Computed values

SOGGA11 gives Cu4PtAl5 (P4/mmm) a formation energy from the elements of -0.33 eV/atom.